First-principles data

| Compound | Symmetry | Case | Theory | HSE06 adsorption energy of F [eV] |
|---|---|---|---|---|
| Lu2ZrO5 | Cmcm | (110) surface, slab: large | the study of adsorption in HSE06 (starting from r2SCAN's structures) | 1.267 |
| Ba2HfO4 | #139 | (001) facet | the study of adsorption in HSE06 (starting from r2SCAN's structures) | 0.85 |
| CaFe2O4-type BaLa2O4 | - | (100) facet | the study of adsorption in HSE06 (starting from r2SCAN's structures) | 0.088 |
| ZnBeO2 | #122 | (110) facet | the study of adsorption in HSE06 (starting from r2SCAN's structures) | 1.543 |
| SrGa12O19 (strontium hexagallate) | #194 | (10-10) facet | the study of adsorption in HSE06 (starting from r2SCAN's structures) | 0.41 |
| Ca3Zr2O7 | Cmc21 | (100) surface | the study of adsorption in HSE06 (starting from r2SCAN's structures) | 0.653 |
| BaCaZr2O6 | #44 | (100) facet | the study of adsorption in HSE06 (starting from r2SCAN's structures) | 0.44 |
| MgZrO3 | R-3 | (0001) surface, slab: large | the study of adsorption in HSE06 (starting from r2SCAN's structures) | 2.02 |
| MgHfO3 (magnesium hafnate) | #148 | (0001) facet | the study of adsorption in HSE06 (starting from r2SCAN's structures) | 2.137 |
| Sr4CaO5 | #87 | (110) facet | the study of adsorption in HSE06 (starting from r2SCAN's structures) | 0.051 |
| Zn4InGaO7 | #194 | (10-10) facet | the study of adsorption in HSE06 (starting from r2SCAN's structures) | 1.38 |
| hexagonal lanthanum oxide | #164 | (01-11) facet | the study of adsorption in HSE06 (starting from r2SCAN's structures) | 0.53 |
| Sr3CaO4 | Cmmm | (201) surface | the study of adsorption in HSE06 (starting from r2SCAN's structures) | 0.78 |
| Ca2ZrO4 | #55 | (010) facet | the study of adsorption in HSE06 (starting from r2SCAN's structures) | 0.83 |
| rock-salt SrO | Fm-3m | (100) surface | the study of adsorption in HSE06 (starting from r2SCAN's structures) | 0.95 |